compound  space group  case  method  remark  result
EtSH adsorbed on fluorinated bixbyite In2O3(111), with 10.1 F per nm²  -  coverage 0.56 per nm², intact  r2SCAN+rVV10  not checked against measurements; one of several forms of this termination  E_slab+ads − E_slab − E_ads,free -1.34 eV
non-crystalline Ga2O3  -  O atom (bonded to 3 Ga; to 4 Ga without the defect; 2.06 Å from the defect) at an O vacancy holding one H (charge -1; as H on metal; the missing O was bonded to 3 Ga; nearest metals Ga at 1.9 Å, Ga at 2.0 Å, Ga at 2.2 Å, Ga at 3.0 Å and Ga at 3.2 Å)  r2SCAN meta-GGA  not checked against measurements; a learned potential made the glass; metals trap two of the electrons; without the cell's charged background, about 0.2 eV higher per unit of positive charge; with the core hole its sign may differ  O 1s BE shift (initial state only) vs. mean O BE of the defect-free film -0.58 eV; O 1s binding energy shift in the initial-state approximation, relative to the same atom without the defect -0.22 eV
β-Si3N4(0001) with 6.0 NH2 and 6.0 NH per nm²  -  etch step (*N)2ZrF2 + HF(g) + H2O(g) → (*N)ZrF3 + *NH + H2O(g) (HF breaking the Zr-N back bond, with H2O as the proton's relay; once the site has reacted with 1 HF; Zr in place of the reacting Si atom; the site also has a dative bond to *NH; the site also has a dative bond to *NH2), 1.50 nm² cell  r2SCAN+rVV10  not checked against measurements; a proton is already shared or passed in the adsorbed state  co-adsorption energy of the two reactant molecules (negative if bound) -1.60 eV
AlAs (F-43m) with C on 3.12% of the Al sites (6.8×10²⁰ cm⁻³)  -  periodic array of neutral dopants, at the undoped r2SCAN lattice, no spin-orbit coupling  r2SCAN meta-GGA  not checked against measurements  total magnetic moment per dopant 0.68 μ_B; on-site magnetic moment of carbon 0.10 μ_B; magnetization on the sites adjacent to C 0.13 μ_B
alpha-quartz GeO2  P3121  Al on Ge's site next to Si on Ge's site, charge +1, spin 1, about C1 symmetry, nucleus: Si with 4 O at 1.60 to 1.70 Å, part of the defect, 4.53 Å from the atom with the most spin  DD-PBE0 on HSE06 geometries  the isotropic part lacks core polarization  ²⁹Si isotropic hyperfine coupling constant 14.8 MHz; silicon-29 dipolar hyperfine coupling constant (A∥ − A_iso)/2 -0.43 MHz
H-covered GaP(001)-2×2  -  reaction GaCl3(g) + H* → GaCl2* + HCl(g) (exchange with a surface group; the molecule's Cl atom bonds to the surface group's H atom, and the rest of the molecule stays on the surface) at a surface P atom, one H on each dimer, 1.18 nm² cell  RPBE//r2SCAN+rVV10  not checked against measurements  reactant adsorption energy (negative if bound) -0.59 eV; reaction energy from separated reactants to separated products 0.70 eV; pre-desorption reaction energy E_rxn (vs. separated reactants) 0.70 eV; desorption energy E_des of the gaseous product -0.01 eV
AlH(CH3) adsorbed on Al/Sc-terminated Al3Sc(111) precovered with 2.5 (MeCp) per nm²  -  supercell area of 2.03 nm²  rev-vdW-DF2  the surface itself rearranges; may include a further rebuilding of the surface  net adsorbate charge (Bader partitioning of the electron density) -0.26 e; work function change upon adsorption, ΔΦ 0.06 eV; highest adsorbate normal-mode frequency (harmonic approximation) 3025 1/cm
antipolar orthorhombic (Pbca) Hf0.5Zr0.5O2  -  clamped to the polar phase's (101) plane at +3% biaxial strain, in its own lowest orientation, one quasi-random Hf16Zr16O64 cell  r2SCAN+rVV10  -  cell volume divided by the number of cation sites 34.06 Å^3; in-plane film stress, averaged over the two in-plane directions (tensile > 0) 6.9 GPa